crystal, symmetry, theory, E_f [eV/atom]
Ca2Rh, Fm-3m, r2SCAN+rVV10, -0.20
LiCoN, Pmma, r2SCAN meta-GGA, -0.18